In2CuAu3Sn3 [P3m1], Mg substituting for In (4-fold site), 1 in 8 / GGA-PBEsol (remark: doubtful) / substitution energy -0.68 eV
InNb3 [Pm-3n], point defect Ti_Nb, 1/24 substitution / HSE06 hybrid DFT (remark: doubtful: the cells may differ in a second way, such as a distortion that only some of them made, so their differences needn't come from the stated change) / substitution energy -0.43 eV
Au5O2Rb7 [Immm], point defect F_O, 1/4 substitution / GGA-PBEsol / substitution energy -0.88 eV
Ni5SiAs [P4/mmm], Ge substituting for As, 1 in 4 / PET-MAD-S 1.6 (machine-learned potential) / substitution energy 0.26 eV
Al6TaV [P4/mmm], point defect Hf_Ta, 1/4 substitution / GGA-PBEsol / substitution energy -0.20 eV
GeLa2MgO6 [R-3], point defect Zr_La, 1/6 substitution / GGA-PBEsol (remark: doubtful: the cell isn't fully relaxed) / substitution energy 3.24 eV
AgCu3La2 [Fmmm], point defect Pd_Ag, 1/6 substitution / GGA-PBEsol / substitution energy -1.03 eV
SrPO3F [P21/c], H substituting for F, 1 in 4 / r2SCAN meta-GGA / substitution energy 3.83 eV
CdCu2S4Si [Pmn21], point defect Cr_Cd, 1/4 substitution / HSE06 hybrid DFT / substitution energy 0.07 eV
NiRuY2 [P4/mmm], point defect La_Y, 1/16 substitution / r2SCAN+rVV10+SOC / substitution energy 0.50 eV
alpha-tantalum hemicarbide [P-3m1], point defect Cu_Ta, 1/18 substitution / PET-OMAD-S (machine-learned potential) / substitution energy 3.06 eV
La3ScTe6Y2 [P-1], point defect S_Te (next to 3 La, 1 Sc and 2 Y), 1/18 substitution / r2SCAN meta-GGA / substitution energy -1.26 eV